## gas-phase reaction NiBr2 → NiBr + Br
PBE0-D3(BJ) results
Ni-Br distance to the leaving ligand in the reactant: 2.190 Å
total Wiberg-Mayer bond order to the leaving ligand: 0.77
relaxed force constant of the bond that breaks: 224 N/m
Bader charge on the leaving ligand in the reactant: -0.47 e
electronic dissociation energy to unrelaxed fragments: 336 kJ/mol